DFT results

- GaN: GaN with 1 F, 1 Mg and 2 H added, and 1 Ga and 1 N removed, in charge state +1, structure c75501: PBEsol energy relative to the starting structure -2.41 eV